* SnAg2MgS4 (P-42m), Cl_S, substituted fraction x = 1/16: HISS calculated largest Eg near the Fermi energy 1.172 eV, calculated gap between the highest occupied and lowest unoccupied levels 1.172 eV, net μ_spin per cell 1 Bohr magnetons, highest spin moment of any atom 0.215 Bohr magnetons
* Sn2NiAuBa, thin (100)-oriented layer, roughly 9 angstroms thick, using the ordered phase's crystallographic axes, outermost tin atoms replaced by silicon: DFT-PBEsol average nearest-neighbour interatomic distance 2.658 angstrom, thickness d from the bottommost to the topmost atom 7.092 angstrom, distance from a substituent to the closest unsubstituted atom of the slab 2.280 angstrom